{"compound": "Co on the Ni site at the (111) twin boundary in MnP-type NiSi", "system": "areal solute density 2.63 atoms/nm²", "method": "DFT-r2SCAN", "remark": "the solute's site lies off the boundary plane", "shortest Co-Si contact [Å]": 2.24, "shortest Co-Ni contact [Å]": 2.61, "Δδ_n (normal expansion, relative to clean GB) [Å]": -0.03}